DFT results

## x = 1.5 composition of a-SiOₓ modeled by Si44O66, reaction Si-O + H2 → Si-H + H-O of one molecule with one Si-O bond, one Si–O–Si linkage of 147° picked for low TS energy, reacting bond 1.66 Å, with 2 O and 2 Si on the attacked Si and 2 Si on the leaving O
r2SCAN+rVV10 results
remark: barely checked against measurements; the glass is a bond-switching model; probably about 0.2 eV too low, to judge by coupled cluster on molecules
transition-state energy (relative to the free gas and the empty glass): 1.81 eV
activation barrier (from the molecule's lowest state beside the bond): 1.95 eV